DFT results

When a Cl-for-O substitution (Cl(O)) in SbO5As [P2_12_12_1] (Wyckoff position 4a (0.05, 0.5, 0.97)) is calculated with HSE06, the (+/−) thermodynamic transition level above the valence band edge is 2.85 eV and the (+/−) thermodynamic transition level below the conduction band edge is 1.12 eV.
We ran r²SCAN on a learned potential's paths on migration of the O vacancy in rhombohedral perovskite AlLaO3 (ion charge: -2, path: the easiest) and found that its diffusion barrier is 0.60 eV.
We ran r²SCAN+rVV10 on the (011) surface of CsDyCdTe3 [Cmcm] (ending in Cd over Te) (remark: 4f levels left out) and found that its directionally averaged tensile surface stress is 0.1 N/m.
When the (001) surface of InCa4Ge4 [C2/c] (terminated by Ca over Ca and Ge) is calculated with r²SCAN, the workfunction is 2.26 eV.
When the (10-10) surface of V2MnAg2BaO8 [P-3] (terminated by AgO (out of AgVO2) over VO (out of AgVO2) and O, from the bulk band edges) is calculated with r²SCAN+U, the conduction band minimum below the vacuum level is 3.28 eV.
When a H interstitial defect (H(i)) in InBiBa2S5 [Cmc2_1] is calculated with HSE06, the (+/−) thermodynamic transition level above the valence band edge is 1.74 eV and the (+/−) thermodynamic transition level below the conduction band edge is 0.53 eV.
When O vacancy in ZrTiO4 [P2/c] (site 4g at 0.24 0.08 0.59, in the growth that favours it most) is calculated with r²SCAN with HSE06 band edges (remark: further charges may be stable), the midgap formation energy is -0.90 eV.
When a Fe-for-Li substitution (Fe(Li)) in BaLiAs [P-6m2] is calculated with HSE06, the (+/0) thermodynamic transition level above the valence band edge is 1.09 eV and the (+/0) thermodynamic transition level below the conduction band edge is 0.14 eV.
We ran r²SCAN with HSE06 band edges on BeAg2GeS4 [I-4] and found that its p-type pinning energy E_pin(p) − E_VBM is 0.27 eV and its n-type doping limit (E_CBM − E_F) is 0.98 eV.
When Te vacancy in Zn5TeSe4 [I-4m2] is calculated with r²SCAN with HSE06 band edges, the zero-phonon line for hole capture in charge state +1 is 1.41 eV, the relaxation energy for hole capture in charge state +1 is 1.17 eV, the average phonon energy for hole capture in charge state +1 is 13 meV, the lower limit of the Huang-Rhys parameter for hole capture at q = +1 is 90.1 and the ΔE_b (classical, nonradiative hole capture, q = +1) is 0.01 eV.
When the (0001) surface of Zr2N2S [P-3m1] (terminated by a half layer of S over Zr, from the bulk band edges) is calculated with HSE06, the conduction band minimum below the vacuum level is 5.27 eV.
We ran r²SCAN+rVV10 with HSE06 band edges on a N-for-Se substitution (N(Se)) in ordered Cd0.25Zn0.75Se [Amm2] (Wyck. 2b, frac. coords. 0.5 0 0.86) (remark: further charges may be stable) and found that its number of unpaired electrons in the 0 charge state is 1 and its number of unpaired electrons in the -1 charge state is 0.00.
We ran r²SCAN with HSE06 band edges on a Te vacancy (V(Te)) in tetragonal PbTeO3 (remark: further charges may be stable) and found that its zero-phonon transition energy for electron capture by the q = 0 defect is 1.94 eV, its Franck–Condon shift for electron capture at charge 0 is 1.26 eV, its average phonon energy ⟨ħω⟩ for electron trapping at a defect of charge 0 is 69 meV and its classical activation energy for non-radiative electron capture by a centre of charge 0 is 0.09 eV.
When a F-for-O substitution (F(O)) in Nb2Ca4O9 [P2_1/c] (reduced coordinates (0.17, 0.17, 0.55), position 4e) is calculated with HSE06 (remark: further charges may be stable), the (+/0) thermodynamic transition level above the valence band edge is 4.47 eV and the (+/0) thermodynamic transition level below the conduction band edge is 0.48 eV.
We ran r²SCAN on La on Al's site next to Si on Al's site in alpha-Al2O3 [R-3c] and found that its (3+/2+) thermodynamic transition level above the valence band edge is -0.50 eV, its (2+/+) thermodynamic transition level above the valence band edge is -0.08 eV and its (+/−) thermodynamic transition level above the valence band edge is 6.16 eV.
We ran r²SCAN on the (110) surface of Ga4V2Hf [I4/mmm] (terminated by Ga over 2 V) and found that its workfunction is 4.89 eV.